Computed values

Formula	Symmetry	Case	Theory	Remark	Result
(110) Al12Si surface	Im-3	half a layer of Si termination above Al	r2SCAN	-	outer atoms move out from slab middle (Si) -0.27 Å
hexagonal InGaO3	P63/mmc	In vacancy, in the growth that favours it most	r²SCAN with HSE06 band edges	-	formation energy with Fermi level in mid gap 6.29 eV
Hf2Pd2AlSb	I-42d	Ge on Sb's site, in the growth that favours it most	r²SCAN with HSE06 band edges	-	formation energy with Fermi level at valence band top (charge 0) 1.15 eV; formation energy with Fermi level at valence band top (charge -1) 1.19 eV
Sc4Rh7Ge6	Im-3m	neutral vacancy on the germanium sublattice, germanium-rich environment	r2SCAN	-	formation energy 3.00 eV
(0001) hexagonal perovskite Ba5Ta4O15 surface	-	Ba termination above 3 O, from the bulk band edges	r2SCAN	-	electron affinity 1.50 eV
(110) Pd5B2 surface	C2/c	half a layer of Pd termination above PdB	r2SCAN	-	surface energy 1.71 J/m²
Ti2Ir2BiAs	Pm	silicon atom occupying an arsenic lattice site, 1a site (0.99, 0, 0.51), most favorable growth conditions for the defect	r²SCAN with HSE06 band edges	-	formation energy with Fermi level in mid gap -0.08 eV
zinc-blende GaAs	F-43m	B on Ga's site next to Zn on Ga's site	HSE06	-	net spin moment (charge -1) 0 μB
α-Ti	P63/mmc	(10-11) surface, ending in Ti over Ti	r2SCAN	-	tensile surface stress averaged over directions 1.2 N/m
Li2CuO2	Immm	(101) surface, ending in half a plane of Cu over Li, from the bulk band edges	HSE06	-	electron affinity 2.54 eV
copper monofluorophosphate (CuPO3F)	P-1	(010) surface, half a layer of O termination above CuO, F, P, O, half a layer of O and F, from the bulk band edges	r2SCAN	-	ionization energy 7.29 eV
Bi2Se2S	Pnma	selenium self-interstitial	HSE06	-	transition level above valence band (+2/0) 0.65 eV; transition level below conduction band (+2/0) 0.88 eV; transition level above valence band (0/-2) 1.51 eV; transition level below conduction band (0/-2) 0.02 eV
Sr2NdTaO6	P21/c	-	r²SCAN with HSE06 band edges	-	p type limit above valence band 1.71 eV; n type limit below conduction band 0.90 eV
lithium scandate (LiScO2)	I41/amd	magnesium atom occupying a scandium lattice site	r²SCAN with HSE06 band edges	further charges may be stable	zero phonon line (electron capture at charge 0) 4.85 eV; relaxation energy (electron capture at charge 0) 1.22 eV; mean phonon energy (electron capture at charge 0) 66 meV; lower bound on the Huang Rhys factor (electron capture at charge 0) 18.6; classical barrier to nonradiative capture (electron capture at charge 0) 2.71 eV; emission peak if radiative (electron capture at charge 0) 3.63 eV
wurtzite gallium(III) nitride	P63mc	manganese atom occupying a gallium lattice site neighboring a phosphorus atom occupying a nitrogen lattice site	HSE06	shallow levels aren't counted	highest stable charge 2 e; lowest stable charge -1 e
(001) In2GeTe4 surface	I-42m	half a layer of Ge termination above 2 Te	r²SCAN+rVV10	-	surface energy 0.33 J/m²